## a free-standing (100) film of 8 cation layers cut from polar orthorhombic (Pca21) Hf0.5Zr0.5O2, polar axis c, Hf and Zr in alternate planes, in-plane lattice relaxed, with areas as cut, bare, faces named by its polarization as cut
r²SCAN+rVV10 results
remark: not checked against measurements; the film left that phase as it relaxed, and what it became depends on the search
avg. O bond length (O CN = 2, positive polar face): 1.98 angstrom
⟨q$_{Bader}$⟩ of O_2c at the positive polar surface: -1.24 e
avg. O bond length (O CN = 4, positive polar face): 2.22 angstrom
⟨q$_{Bader}$⟩ of O_4c at the positive polar surface: -1.36 e

## free-standing (100) slab of antipolar orthorhombic (Pbca) ZrO$_2$ with 3 cation layers, hkl relative to a 10.1 Å × 5.3 Å × 5.1 Å cell, unpassivated
r²SCAN+rVV10 results
remark: not checked against measurements; it may have no barrier to the lower form; only metastable
average metal–oxygen bond distance for O bonded to 2 cations on the side with the higher vacuum level: 1.97 angstrom
average Bader charge of O bonded to 2 cations at the surface with the higher vacuum level: -1.21 e
average metal–oxygen bond distance for O bonded to 3 cations on the side with the higher vacuum level: 2.19 angstrom
average Bader charge of O bonded to 3 cations at the surface with the higher vacuum level: -1.36 e

## Pca2_1 HfO$_2$ (101) slab in vacuum (8 cation layers), c as the polar axis, biaxial strain of +3%, OH⁻/H⁺ adsorbed on the positive/negative polar surfaces, 1 each per 39 Å²
r²SCAN+rVV10 results
remark: not checked against measurements
average bond length of 2-fold coordinated O at the negative polar surface: 1.98 angstrom
mean QTAIM charge of O coordinated by 2 cations at the negative-polarization surface: -1.25 e
average bond length of 3-fold coordinated O at the negative polar surface: 2.17 angstrom
mean QTAIM charge of O coordinated by 3 cations at the negative-polarization surface: -1.32 e
mean bond distance to the cations for 2-coordinate OH on the negatively polarised face: 2.25 angstrom
average Bader charge of OH coordinated to 2 cations on the negatively polarized surface: -0.71 e